We ran r2SCAN+rVV10 on r2SCAN geometries on the recoil ejection of HfBr from the surface of initially bare monoclinic HfO2(-111), then modified (added HBr: 0.8 per nm²) (kick along the outward normal to the group HfBr as a whole with ligands that it shared with its neighbours, which has 6 Hf-O and 2 Br-Hf bonds to the surface and whose Hf lies 2.03 Å below the highest atom, 1.31 nm² cell at 0 K) (remark: not checked against measurements) and found that its unrelaxed removal energy of neutral HfBr (all atoms fixed) is 24.28 eV.